When Mg on Ga's site next to O on As's site in zinc-blende GaAs in F-43m (charge -2, atom: As with 3 Ga at 2.42 to 2.44 Å and 1 Mg at 2.69 Å, 2.7 Å from the defect) is calculated with r²SCAN, the Bader charge of As (ground state) is -0.86 e and the change in the Bader charge of As (from the perfect crystal) is -0.19 e.